Computed values

According to rev-vdW-DF2, La2FeAlO6 (space group Pmmm) has a density of 6.880 g/cm³, a mean distance to the nearest neighbour of 2.051 Å, a lattice constant a of 3.781 Å, a lattice constant b of 3.811 Å, a lattice constant c of 7.649 Å and a mean distance from the La site to its 4 nearest neighbours of 2.683 Å.
At the LDA level, L10 PdFe (space group P4/mmm) shows a density of 10.57 g/cm³, a mean distance to the nearest neighbour of 2.618 Å, a lattice constant a of 2.631 Å, a lattice constant c of 3.683 Å and a mean distance from the Pd site to its 14 nearest neighbours of 2.774 Å. Experimentally, it has a = 2.73, c = 3.73 Å (L1_0, small primitive tetragonal cell).
At the PBE level, KLaAl2As2 (space group Pm) shows a density of 3.295 g/cm³, a mean distance to the nearest neighbour of 2.777 Å, a lattice constant a of 5.662 Å, a lattice constant b of 4.094 Å, a lattice constant c of 8.513 Å and a β of the conventional cell of 102.9 °.
According to r²SCAN+rVV10, ScGe2SbSe5 (space group P3m1) has a density of 5.457 g/cm³, a mean distance to the nearest neighbour of 2.729 Å, a lattice constant a of 3.944 Å, a lattice constant c of 15.97 Å and a mean distance from the Se site to its first shell of neighbours of 2.776 Å.
At the PBE level, SrPd2As2 (space group I4/mmm) shows a density of 7.313 g/cm³, a mean distance to the nearest neighbour of 2.735 Å, a lattice constant a of 4.440 Å, a lattice constant c of 10.37 Å and a mean distance from the Sr site to its 16 nearest neighbours of 3.406 Å. Measurements on it find a = 4.383, c = 10.179 Å.
At the LDA level, Hg2Cd2SeSTe2 (space group Pmm2) shows a density of 6.962 g/cm³, a mean distance to the nearest neighbour of 2.627 Å, a lattice constant a of 4.381 Å, a lattice constant b of 17.56 Å, a lattice constant c of 6.154 Å and a mean distance from the Cd site to its 4 nearest neighbours of 2.672 Å.
At the PBE level, Ca2BiTaO6 (space group P4/mmm) shows a density of 6.154 g/cm³, a mean distance to the nearest neighbour of 2.228 Å, a lattice constant a of 4.245 Å, a lattice constant c of 8.477 Å and a mean distance from the Ca site to its 12 nearest neighbours of 3.005 Å.
According to PBE, Pt5GaP (space group P4/mmm) has a density of 16.55 g/cm³, a mean distance to the nearest neighbour of 2.546 Å, a lattice constant a of 3.945 Å, a lattice constant c of 6.941 Å and a mean distance from the Ga site to its 12 nearest neighbours of 2.811 Å. Experiment gives it a = 3.897, c = 6.651 Å (tetragonal).
According to PBE, CrTaC2 (space group R-3m) has a density of 10.57 g/cm³, a mean distance to the nearest neighbour of 2.141 Å, a lattice constant a of 3.108 Å, a lattice constant c of 14.47 Å and a mean distance from the Ta site to its 6 nearest neighbours of 2.206 Å.
According to r²SCAN, Pb4Nb2O9 (space group P-3m1) has a density of 8.048 g/cm³, a mean distance to the nearest neighbour of 2.118 Å, a lattice constant a of 5.829 Å, a lattice constant c of 8.124 Å and a mean distance from the Pb site to its first shell of neighbours of 2.678 Å.
According to PBE+D3(BJ), NbMo2ReS8 (space group P-6m2) has a density of 5.732 g/cm³, a mean distance to the nearest neighbour of 2.413 Å, a lattice constant a of 3.203 Å, a lattice constant c of 23.73 Å and a mean distance from the Nb site to its 6 nearest neighbours of 2.444 Å.
At the PBEsol level, Li2NbTaSe6 (space group R-3) shows a density of 6.023 g/cm³, a mean distance to the nearest neighbour of 2.555 Å, a lattice constant a of 6.499 Å, a lattice constant c of 17.22 Å and a mean distance from the Ta site to its 8 nearest neighbours of 2.685 Å.
According to PBE, Cu2NbBiO6 (space group R-3) has a density of 6.629 g/cm³, a mean distance to the nearest neighbour of 1.953 Å, a lattice constant a of 5.427 Å, a lattice constant c of 15.46 Å and a mean distance from the Cu site to its 3 nearest neighbours of 1.893 Å.
At the PBE level, Ba2SrZr3O9 (space group Cmmm) shows a density of 5.791 g/cm³, a mean distance to the nearest neighbour of 2.272 Å, a lattice constant a of 5.955 Å, a lattice constant b of 17.85 Å, a lattice constant c of 4.209 Å and a mean distance from the Zr site to its 6 nearest neighbours of 2.104 Å.
According to PBEsol, Ba2AlNbO6 (space group P4/mmm) has a density of 6.380 g/cm³, a mean distance to the nearest neighbour of 2.130 Å, a lattice constant a of 4.001 Å, a lattice constant c of 7.975 Å and a mean distance from the Ba site to its 12 nearest neighbours of 2.831 Å.
According to PBE, Mg14InSb (space group P-6m2) has a density of 2.607 g/cm³ and a mean distance from the In site to its 12 nearest neighbours of 3.194 Å.
According to r²SCAN, KScZr2O6 (space group Amm2) has a density of 4.263 g/cm³, a mean distance to the nearest neighbour of 2.095 Å, a lattice constant a of 8.225 Å, a lattice constant b of 5.716 Å, a lattice constant c of 6.007 Å and a mean distance from the Zr site to its 4 nearest neighbours of 2.044 Å.
At the PBEsol level, Zn2Sn2C3 (space group R3m) shows a density of 6.689 g/cm³, a mean distance to the nearest neighbour of 2.104 Å, a lattice constant a of 3.530 Å, a lattice constant c of 27.90 Å and a mean distance from the Zn site to its first shell of neighbours of 2.181 Å.
At the PBEsol level, TlRbPb2I6 (space group P4/mmm) shows a density of 5.069 g/cm³, a mean distance to the nearest neighbour of 3.343 Å, a lattice constant a of 6.203 Å, a lattice constant c of 12.48 Å and a mean distance from the Rb site to its 12 nearest neighbours of 4.549 Å.
At the PBEsol level, FeCoB2 (space group Amm2) shows a density of 7.351 g/cm³, a mean distance to the nearest neighbour of 1.959 Å, a lattice constant a of 3.001 Å, a lattice constant b of 2.830 Å, a lattice constant c of 7.256 Å and a mean distance from the Co site to its 7 nearest neighbours of 2.103 Å.
At the PBE+D3(BJ) level, NbPt3S6Se2 (space group P2/m) shows a density of 7.588 g/cm³, a mean distance to the nearest neighbour of 2.429 Å, a lattice constant a of 5.186 Å, a lattice constant b of 3.566 Å, a lattice constant c of 12.17 Å and a β of the conventional cell of 90.34 °.
At the PBEsol level, Al3AsSb2 (space group I-4m2) shows a density of 4.080 g/cm³, a mean distance to the nearest neighbour of 2.581 Å, a lattice constant a of 4.253 Å, a lattice constant c of 17.97 Å and a mean distance from the Al site to its 4 nearest neighbours of 2.603 Å.
According to rVV10, GeSc2Se2Te2 (space group R3m) has a density of 4.990 g/cm³, a mean distance to the nearest neighbour of 2.780 Å, a lattice constant a of 3.987 Å, a lattice constant c of 41.75 Å and a mean distance from the Sc site to its 6 nearest neighbours of 2.817 Å.
According to r²SCAN, InGa2AsBi2 (space group Cm) has a density of 6.756 g/cm³, a mean distance to the nearest neighbour of 2.602 Å, a lattice constant a of 14.66 Å, a lattice constant b of 4.404 Å, a lattice constant c of 6.272 Å and a β of the conventional cell of 114.9 °.